BaPt2Sb2 (space group #12), neutral platinum monovacancy (V_Pt) (next to 1 Pt and 4 Sb), 40-atom cell / r2SCAN+SOC / density of states N(E) averaged over approximately E_F ± 0.4 eV: 0.467 states/eV per atom
AgAu3 (space group #194) / r2SCAN (remark: doubtful) / density of states N(E) averaged over approximately E_F ± 0.4 eV: 0.223 states/eV per atom
AgAl3Cu3 (space group #160) / r2SCAN+SOC / density of states N(E) averaged over approximately E_F ± 0.4 eV: 0.275 states/eV per atom
AlCu3Pt4 (space group #12), gold substitutional on platinum (Au_Pt), 1 in 16 / r2SCAN / density of states N(E) averaged over approximately E_F ± 0.4 eV: 0.381 states/eV per atom
CMo2Si2Y (space group #123), germanium substitutional on silicon (Ge_Si), 1 in 16 / SG4 / density of states N(E) averaged over approximately E_F ± 0.4 eV: 0.546 states/eV per atom
Al3AuGe2Y3 (space group #157), hafnium substitutional on yttrium (Hf_Y), 1 in 9 / optB88-vdW / density of states N(E) averaged over approximately E_F ± 0.4 eV: 0.466 states/eV per atom
BaNb7O9 (space group #123), chlorine substitutional on oxygen (Cl_O) (site 1 of 4), 1 in 18 / PBEsol / density of states N(E) averaged over approximately E_F ± 0.4 eV: 0.289 states/eV per atom
AuCu5Sn6 (space group #148), arsenic substitutional on tin (As_Sn), 1 in 12 / r2SCAN / density of states N(E) averaged over approximately E_F ± 0.4 eV: 0.332 states/eV per atom